r2SCAN+U run on Cs6InGaNb8W8O48 [P1, No. 1] finished: rigidity modulus = 47 GPa, tensile modulus = 122 GPa
RPBE run on La2Ni2Al [Immm, No. 71], (0 0 1) facet (remark: on (001), nearest to Ni) finished: activation barrier Ea for dissociating gaseous N2 on the surface, calculated with the RPBE functional = 0.70 eV, activation barrier Ea for N2(ads) dissociation calculated with the RPBE functional = 0.98 eV, DFT-RPBE transition state energy for dissociative chemisorption of N2 = 0.70 eV
r2SCAN run on Na2Ta6C7 [R-3m] finished: net magnetic moment μ = 0.00 μB/atom
r2SCAN run on Ti2AlSi3 [Amm2, No. 38], (1 1 1) facet finished: E_surf = 1.80 J/m²